Simulation summary

| formula | symmetry | functional | result |
|---|---|---|---|
| vacancy-ordered double perovskite Cs2I6Pd | - | r2SCAN+rVV10 | interband absorption onset energy 0.64 eV; solar absorptance of an opaque sample 72 %; luminous transmittance T_lum for a 10 nm thin film 87 %; mean interband ε″ (800–2500 nm) 7.4 |
| BiCuS4Sn | Imma | r²SCAN | interband absorption onset energy 0.56 eV; solar absorptance of an opaque sample 67 %; luminous transmittance T_lum for a 10 nm thin film 55 %; spectral width of the hyperbolic regime 0.00 eV; mean interband ε″ (800–2500 nm) 4.6 |